| Compound | Space group | Case | Theory | Remark | Result |
|---|---|---|---|---|---|
| tetragonal RuPtNi2 | #119 | - | hybrid DFT (HSE06) | - | computed bandgap 0.0 eV |
| CuBO2 | I-42d | Pb substituting for B, 1 in 10 | hybrid DFT (HSE06) | doubtful: it includes the strain energy of another functional's geometry | energy of substitution 7.1 eV |
| tetragonal lanthanum platinum borocarbide(100) | #139 | 9.6 Å film | DFT (r2SCAN) | - | surface energy per unit area 1.8 J m⁻² |
| HfTiZr2Se2O10 | Cm | - | r2SCAN+D3(BJ) | doubtful | hole eff. mass (directional harmonic avg.) 0.542 m_e |
| monoclinic MgCdZn3O5 | #8 | neutral vacant Zn site (site 2 of 3), 30-atom cell | AM05 | - | net magnetic moment of the simulation cell (spin only) 2 Bohr magnetons; largest atomic spin magnetic moment 0.296 Bohr magnetons |
| orthorhombic Au6CuAl2(001) | #69 | 18.6 Å film | r2SCAN+SOC | - | density of states within about 0.2 eV of the Fermi energy 0.286 states/eV per atom |
| orthorhombic Ta5W | #65 | neutral Ta on the W site, 24-atom cell | DFT (PBEsol) | - | density of states within about 0.4 eV of the Fermi energy 1.160 states/eV per atom |
| rhombohedral V3PO7 | #160 | - | hybrid DFT (HSE06) | - | largest atomic spin magnetic moment 1.636 Bohr magnetons |
| tetragonal CaIrSn3(100) | #107 | 9.5 Å film | DFT (r2SCAN) | - | computed bandgap 0.0 eV |
| 4H-carborundum | #186 | Ni incorporated on the Si sublattice (site 2 of 2), 1 in 16 | hybrid DFT (HSE06) | doubtful: it includes the strain energy of another functional's geometry | energy of substitution 4.4 eV |
| Sc2As | P-62m | (10-10) surface, 6.3 Å film | hybrid DFT (HSE06) | - | density of states within about 0.2 eV of the Fermi energy 0.534 states/eV per atom |
| hexagonal FrNiBr3 | #194 | neutral vacant Ni site, 30-atom cell | DD-RSH-CAM | - | computed widest band gap in the vicinity of the Fermi level 5.195 eV; computed energy gap between occupied and unoccupied states 0.112 eV; net magnetic moment of the simulation cell (spin only) 8 Bohr magnetons; largest atomic spin magnetic moment 1.825 Bohr magnetons |
| fluorite-type PtIn2 | - | Co incorporated on the Pt sublattice, 1 in 8 | TM | - | density of states within about 0.4 eV of the Fermi energy 0.451 states/eV per atom |
| NaInGe2O6 | C2/c | neutral F interstitial, 40-atom cell | DFT (LDA) | - | computed energy gap between occupied and unoccupied states 0.520 eV |
| tetragonal SrMg2Rh2 | #139 | - | TM | - | density of states within about 0.4 eV of the Fermi energy 0.537 states/eV per atom |
| orthorhombic InGaAlP3(110) | #36 | 3.9 Å film | HISS | - | electron affinity 3.2 eV |
| tetragonal MgNi2AuN | #123 | - | MACE-MPA-0 (machine-learned potential) | - | G_VRH 52.99 GPa; VRH Young's modulus 139.6 GPa; elastic modulus C11 225.9 GPa; elastic modulus C12 143.2 GPa; elastic modulus C13 63.11 GPa; elastic modulus C33 185.8 GPa |
| Pd3Te2 | Cmcm | (110) surface, 3.7 Å film | DFT (PBEsol) | - | surface energy per unit area 0.9 J m⁻² |
| orthorhombic Zr2Co2Al(100) | #71 | 6.0 Å film | DFT (LDA) | - | density of states within about 0.2 eV of the Fermi energy 1.053 states/eV per atom |
| Au4InGa2 | - | (10-11) thin film, about 11 Å thick (on the ordered crystal's own axes), with Al for the outermost Ga | DFT (r2SCAN) | - | work function 4.4 eV |
| CoNi2Sb | P4/mmm | Sn substituting for Sb, 12.5% Sn | DFT (r2SCAN) | - | density of states within about 0.4 eV of the Fermi energy 0.858 states/eV per atom |
| TaMoReS6 | - | 2D slab | DFT (PBEsol) | - | valence band maximum below the vacuum level 5.6 eV |
| Ti2Mo2SeTe7 | P3m1 | P substituting for Te (site 2 of 7), 1 in 21 | hybrid DFT (HSE06) | - | density of states within about 0.4 eV of the Fermi energy 0.177 states/eV per atom |
| tetragonal Ba2MgZn3Ga4 | #115 | neutral vacant Zn site (5-fold site), 30-atom cell | DFT (LDA) | - | density of states within about 0.4 eV of the Fermi energy 0.541 states/eV per atom |
| perovskite YTiO3 | #62 | - | PBEsol+DMFT | - | largest persistent d-electron local moment in the paramagnet 0.874 Bohr magnetons; max. d-shell μ_inst 1.331 Bohr magnetons |
| orthorhombic La2Ru2Al(100) | #71 | 6.0 Å film | r2SCAN+SOC | doubtful | density of states within about 0.2 eV of the Fermi energy 0.638 states/eV per atom |
| rhombohedral Ti4Rh3 | #148 | - | DFT (PBEsol) | - | density of states within about 0.4 eV of the Fermi energy 1.058 states/eV per atom |
| rhombohedral InGa2P3 | #146 | neutral In on the Ga site (site 1 of 2), 24-atom cell | DFT (r2SCAN) | - | computed widest band gap in the vicinity of the Fermi level 1.246 eV; computed energy gap between occupied and unoccupied states 1.246 eV |
| hexagonal Ca3SeC3 | #187 | - | MACE-MPA-0 (machine-learned potential) | - | G_VRH 30.90 GPa; VRH Young's modulus 79.56 GPa; elastic modulus C11 107.0 GPa; elastic modulus C12 65.86 GPa; elastic modulus C13 22.70 GPa; elastic modulus C33 126.6 GPa |
| monoclinic KRb2Ag3O6 | #10 | - | SevenNet-l3i5 (machine-learned potential) | - | transverse acoustic velocity vT in polycrystalline form 1.847 km s⁻¹; Debye temperature from elastic constants 233.8 K |
| monoclinic Sr5Sn2(001) | #15 | 4.2 Å film | hybrid DFT (HSE06) | - | computed lowest direct band-gap energy E_dir 0.510 eV |
| rhombohedral Ba2Sr2Ca3 | #166 | - | optB88-vdW | - | density of states within about 0.4 eV of the Fermi energy 1.365 states/eV per atom |